First-principles data

[PBEsol] MoW, (100)-oriented film, about 8 Å thick: lattice parameter a = 3.142 Å, b lattice parameter = 6.283 Å, average nearest-neighbor distance = 2.626 Å, thickness excluding van der Waals radii = 6.078 Å
[r2SCAN] CuInGeO4 (Cc): lattice parameter a = 6.556 Å, b lattice parameter = 10.32 Å, unit-cell edge length c = 6.203 Å